r2SCAN+SOC predicts that a (100)-oriented surface of tetragonal AuGe2Zr2 (P4/mbm) (3.4 Å film) has a work function of 4.68 eV.